Calculated properties

| Crystal | Space group | System | Functional | Remark | Formation energy [eV] |
|---|---|---|---|---|---|
| Cu2GaAl3 | P-4m2 | neutral Al vacancy (site 2 of 3), 48-atom cell, from the pure elements | GGA-PBEsol | doubtful | 2.25 |